According to HSE, tetragonal TaFeO₄ (I-4m2) ((001) biaxial strain, ε = -3.6%) has a cell parameter a of 5.253 Å, a b lattice parameter of 5.253 Å, a lattice parameter c of 10.52 Å, a density of 6.883 g/cc, an avg. NN distance r_NN of 1.933 Å and a shortest Ta nearest-neighbour distance of 1.913 Å. According to N12, NiSnSb (F-43m) has an average volume per atom of 20.3 Å³/atom.